| compound | space group | case | method | remark | electron affinity χ [eV] | experiment |
|---|---|---|---|---|---|---|
| SC16 aluminum arsenide (001) | - | 13.9 Å film | HSE06@PBE | - | 3.92 | AlAs (zincblende, F-43m): electron affinity 3.5 eV (298 K) |
| Sr2PbO4-type cadmium orthostannate (010) | - | 10.0 Å film | DFT (PBE) | - | 5.20 | - |
| ordered GaTe0.75S0.25 | - | ultrathin sheet | vdW-DF-cx | doubtful | 4.32 | - |
| P2Se3 | P21/c | sheet, 1 layer | HSE06 hybrid DFT | - | 3.32 | - |